Computed values

Ir (Fm-3m, cubic), freestanding 1.36 nm (110) film, thickness of 10 atomic planes / PBEsol on rescaled r²SCAN geometries (remark: not checked against measurements) / per-atom excess energy E<sub>exc</sub> vs. bulk (0 K) 0.433 eV/atom / effective surface energy γ<sub>eff</sub> at 0 K (excess energy per nominal area) 3.34 J/m^2
Ag (Fm-3m), free-standing 0.24 nm thick (111) film, 1 atomic layer / PBEsol on rescaled r²SCAN geometries (remark: not checked against measurements) / per-atom excess energy E<sub>exc</sub> vs. bulk (0 K) 0.743 eV/atom / effective surface energy γ<sub>eff</sub> at 0 K (excess energy per nominal area) 0.84 J/m^2
IrSi (Pnma, orthorhombic), freestanding [100]-oriented nanowire, 0.62 nm in diameter,, 12-atom Ir<sub>6</sub>Si<sub>6</sub> repeat unit / PBEsol on rescaled r²SCAN geometries (remark: not checked against measurements) / per-atom excess energy E<sub>exc</sub> vs. bulk (0 K) 1.375 eV/atom / effective surface energy γ<sub>eff</sub> at 0 K (excess energy per nominal area) 2.44 J/m^2
Ru (P63/mmc), free-standing 0.99 nm diameter [0001] nanowire, 24 atoms per repeat / DFT (r2SCAN) (remark: not checked against measurements; magnetic here, unlike the bulk, perhaps spuriously) / per-atom excess energy E<sub>exc</sub> vs. bulk (0 K) 1.194 eV/atom / effective surface energy γ<sub>eff</sub> at 0 K (excess energy per nominal area) 3.48 J/m^2